Simulation summary

## AlOs [Pm3̄m], Ag at the Os position
r2SCAN results
Bader charge of Ag: -0.92 e
magnetic moment of Ag: 0 μB
relaxation volume: 3.4 Å³
shortest Ag-Al distance: 2.68 Å
shortest Ag-Os distance: 2.99 Å